Calculated properties

Task: estimate the r2SCAN+rVV10 result for Sc₅SbTe₅ (001) in C2/m, No. 12 (terminated by half a plane of Te over ScTe).
Answer: surface energy σ 0.71 J m⁻²

Q: What does r2SCAN meta-GGA give for the (100) facet of Er₂ReB₆ (erbium rhenium boride) in Pbam, No. 55 (terminated by B over half a plane of B and Er)?
A: The surface energy σ is 2.84 J m⁻².